DFT results

- tetragonal TaNbC₂ (space group P4/mmm, No. 123): PW91 (remark: doubtful: it includes the strain energy of another functional's geometry) energy of mixing from TaC and NbC in the Fm-3m structure -3.208 meV/atom